When the exchange of a solute In atom with a neighboring Mo vacancy in cubic Mo (Im-3m) (migration path of 2.73 Å, initial-to-final site vector (0.5, 0.5, 0.5) in crystal coordinates) is calculated with PBEsol + a wind-force scattering model (remark: the same calculation in r2SCAN missed its lab check; its sign is often wrong in transition metals), the electron-wind coefficient K, the wind's effective charge times the resistivity (negative if pushed along the electron flow) (current along the jump) is 32 μΩ cm.
We ran LAK + a wind-force scattering model on the exchange of a solute Hf atom with a neighboring Cu vacancy in cubic Cu (Fm-3m) (migration path of 2.53 Å, initial-to-final site vector (0, 0.5, 0.5) in crystal coordinates) (remark: the same calculation in r2SCAN missed its lab check; may depend on the cell's size) and found that its electron-wind coefficient K, the wind's effective charge times the resistivity (negative if pushed along the electron flow) (current along the jump) is -190 μΩ cm.
We ran RPBE + a wind-force scattering model on the exchange of a solute Ag atom with a neighboring Ru vacancy in hexagonal Ru (P63/mmc) (migration path of 2.7 Å, initial-to-final site vector (1, 1, 0) in crystal coordinates) (remark: the same calculation in r2SCAN missed its lab check; the calculated sign isn't robust; its sign is often wrong in transition metals) and found that its electron-wind coefficient K, the wind's effective charge times the resistivity (negative if pushed along the electron flow) (current along the jump) is -2 μΩ cm.
When the exchange of a solute Re atom with a neighboring Au vacancy in cubic Au (Fm-3m) (migration path of 2.92 Å, initial-to-final site vector (0, 0.5, 0.5) in crystal coordinates) is calculated with PBEsol + a wind-force scattering model (remark: the same calculation in r2SCAN missed its lab check; the functionals differ widely; not relaxed in its magnetic state; may depend on the cell's size), the electron-wind coefficient K, the wind's effective charge times the resistivity (negative if pushed along the electron flow) (current along the jump) is -538 μΩ cm.
When the exchange of a solute Ru atom with a neighboring Al vacancy in cubic Al (Fm-3m) (migration path of 2.83 Å, initial-to-final site vector (0, 0.5, 0.5) in crystal coordinates) is calculated with r²SCAN + a wind-force scattering model (remark: this method missed its lab check), the electron-wind coefficient K, the wind's effective charge times the resistivity (negative if pushed along the electron flow) (current along the jump) is -882 μΩ cm.